According to HSE03, baddeleyite-type scandium oxide fluoride(010) (slab thickness = 5.1 Å) has a calculated lowest direct band-gap energy E_dir of 3.306 eV.

At the evGW0@r²SCAN level, a 2D sheet of GeBiTe3 (P-31m, no. 162) (1 layer thick) shows a calculated lowest direct band-gap energy E_dir of 2.669 eV.

At the HSEsol level, BaCa2Br6(11-20) (P-31m, no. 162) (slab thickness = 11.0 Å) shows a calculated lowest direct band-gap energy E_dir of 5.441 eV.

According to LAK, the (010) surface of CaHOAt (C2/m) (10.4 Å film) has a calculated lowest direct band-gap energy E_dir of 3.362 eV.

According to HISS, Al2SSe2(110) (Imm2, no. 44) (slab thickness = 10.8 Å) has a calculated lowest direct band-gap energy E_dir of 3.702 eV.

At the HISS level, a sheet of ZrSnS4 (P21/m) (1 layer) shows a calculated lowest direct band-gap energy E_dir of 2.730 eV.

At the r2SCAN level, the (110) surface of Ba2CdAsBi (Cmc21) (9.1 Å film) shows a calculated lowest direct band-gap energy E_dir of 0.779 eV.

At the WC level, YScIn2N4(100) (I-4m2, no. 119) (slab thickness = 11.8 Å) shows a calculated lowest direct band-gap energy E_dir of 1.050 eV.

According to HSE06, Ca2Hf3O8(100) (C2/m, no. 12) (slab thickness = 15.7 Å) has a calculated lowest direct band-gap energy E_dir of 4.677 eV.

At the HSE12 level, a (010) film of MgTe (about 14 Å thick) shows a calculated lowest direct band-gap energy E_dir of 3.545 eV.

According to r2SCAN, Ca2MgO3 (Immm, no. 71) has a calculated lowest direct band-gap energy E_dir of 5.043 eV.

According to r²SCAN+D3(BJ), a 2D sheet of TaWReS6 (Cm, no. 8) (3L) has a calculated lowest direct band-gap energy E_dir of 1.271 eV.

At the GW (G0W0 from r²SCAN) level, a 2D sheet of TlAu3O6 (C2/m, no. 12) (2L) shows a calculated lowest direct band-gap energy E_dir of 3.403 eV.

At the PBEsol+D3(BJ) level, the (110) surface of BaSrCdAs2 (Cmc21) (8.7 Å film) shows a calculated lowest direct band-gap energy E_dir of 0.926 eV.

At the r2SCAN level, CaYO2Cl(010) (C2/m, no. 12) (slab thickness = 5.9 Å) shows a calculated lowest direct band-gap energy E_dir of 3.986 eV.

At the r2SCAN level, ZrRhAs(110) (F-43m, no. 216) (slab thickness = 4.3 Å) shows a calculated lowest direct band-gap energy E_dir of 0.614 eV.